Simulation summary

WC gives the neutral cesium vacancy (site 2 of 2) in triclinic Cs2GeSe4 (space group P-1) (28-atom cell, chemical potentials of the pure elements) (remark: doubtful: it includes the strain energy of another functional's geometry) a defect formation enthalpy ΔH_f of 3.9 eV.

DFT-PBEsol predicts that a neutral In vacancy (site 6 of 6) in In6N5As (space group P3m1) (36-atom cell, from the pure elements) has a defect formation enthalpy ΔH_f of 4.8 eV.

optB88-vdW gives the neutral selenium vacancy in monoclinic TeSe2 (space group C2) (24-atom simulation cell, Te-rich chemical potentials) (remark: doubtful: it includes the strain energy of another functional's geometry) a defect formation enthalpy ΔH_f of 1.1 eV.

OFR2 gives the neutral aluminum vacancy in tetragonal MoPd6Al intermetallic (space group P4/mmm) (32-atom cell, chemical potentials of the pure elements) (remark: doubtful: it includes the strain energy of another functional's geometry) a defect formation enthalpy ΔH_f of 2.6 eV.